{"formula": "Sc2PBi", "sg": "R3m", "case": "(11-20) facet, 5.6 Å film", "xc": "MS0", "work function φ [eV]": 3.9}
{"formula": "TiTaNbRh", "sg": "F-43m", "case": "(110) surface, 6.7 Å film", "xc": "DFT-PBEsol", "work function φ [eV]": 4.5}
{"formula": "HfInSe2", "sg": "R3m", "case": "(11-20) surface, 3.6 Å film", "xc": "DFT (LDA)", "remark": "doubtful", "work function φ [eV]": 4.3}
{"formula": "NbTi2Sn2S10", "sg": "C2/m", "case": "sheet, 1 layer", "xc": "r2SCAN+SOC", "work function φ [eV]": 5.9}
{"formula": "MgY2Au", "sg": "P4/mmm", "case": "(110) facet, 10.4 Å film", "xc": "AM05", "work function φ [eV]": 2.8}
{"formula": "Fe5CoPt4", "sg": "Pmmm", "case": "(110) facet, 8.6 Å film", "xc": "hybrid DFT (HSE06)", "remark": "doubtful: the run may have ended in a false, metastable or unconverged electronic or spin state", "work function φ [eV]": 4.8}
{"formula": "NbSn2", "sg": "I4/mmm", "case": "(100) facet, 7.3 Å film", "xc": "AM05", "work function φ [eV]": 4.0}
{"formula": "Nb5In2", "sg": "C2/m", "case": "(100) facet, 14.9 Å film", "xc": "hybrid DFT (HSE06)", "work function φ [eV]": 3.7}
{"formula": "Ag2AsSe3", "sg": "Imm2", "case": "(010) facet, 12.0 Å film", "xc": "BLYP", "work function φ [eV]": 4.9}
{"formula": "CuInSn", "case": "(101) thin film, about 11 Å thick ({111} on the underlying cubic axes), with Pd for the outermost In", "xc": "DFT (r2SCAN)", "work function φ [eV]": 4.5}
{"formula": "Nb2MoGe6", "sg": "C222", "case": "(001) surface, 20.1 Å film", "xc": "DFT (LDA)", "work function φ [eV]": 4.3}
{"formula": "Pd2Au3CuSn6", "sg": "P-3m1", "case": "(10-10) facet, 3.6 Å film", "xc": "hybrid DFT (HSE06)", "work function φ [eV]": 4.5}